Formula, Space group, System, Theory, Surface energy per unit area [J m⁻²]
In3NAs2, P3m1, "(11-20) surface, 4.0 Å film", PET-OMat-S (machine-learned potential), 0.24
TaNbN2, Imm2, "(100) surface, 7.4 Å film", PET-MAD-S 1.6 (machine-learned potential), 3.39
orthorhombic Ge1 Ni1 Pt1 (100), "Pmmn, No. 59", 4.2 Å thick, MACE-MPA-0 (machine-learned potential), 1.21
alpha-quartz GeO2, P3121, "(0001) surface, 9.4 Å film", WC, 1.01